{"compound": "Si(001)(2×1)-H", "system": "gain peak (mostly the Si-H stretch of SiH bonded to three Si) in the infrared difference spectrum (after less before, reacting groups only, field normal to the surface, 20 cm-1 line width) of the step BH3(g) + H* → BH2* + H2(g) (at a surface Ge atom next to Si), 2.4 nm² supercell", "method": "r²SCAN+rVV10", "remark": "the product may have lower forms", "band position (harmonic approximation) [cm-1]": 2187}
{"compound": "low quartz (SiO2)", "system": "C_{Si} defect, charge 0, C2 symmetry, local vibrational mode: the highest of 6, in a phonon gap", "method": "DFT-r2SCAN", "remark": "its lab check passed, but had no case like this", "harmonic wavenumber ν̃ [cm-1]": 1028, "harmonic frequency with ¹³C substituted for ¹²C at the defect C atom [cm-1]": 1011}